Q: What does r2SCAN molecular dynamics give for the recoil ejection of Si(OH) from the surface of Si₀.₅Ge₀.₅(100) with each dimer's Si capped by OH and its Ge by H, in an anti-aligned (alternating-side) pattern along the row (kick along the outward normal to the group Si(OH) as a whole, which has 2 Si-Ge and 1 Si-Si bonds to the surface and whose Si lies 2.13 Å below the highest atom, 1.22 nm² cell at 0 K, one trajectory after a recoil of 8.098 eV)?
A: The magnetic moment within the Si(OH)'s atomic spheres (at 8.8 fs) is 0.00 μB, the magnetic moment within the Si(OH)'s atomic spheres (at 19.3 fs) is 0.00 μB, the magnetic moment within the Si(OH)'s atomic spheres (at 31.3 fs) is 0.00 μB, the magnetic moment within the Si(OH)'s atomic spheres (at 46.3 fs) is 0.01 μB, the magnetic moment within the Si(OH)'s atomic spheres (at 62.8 fs) is 0.01 μB and the magnetic moment within the Si(OH)'s atomic spheres (at 80.8 fs) is 0.11 μB.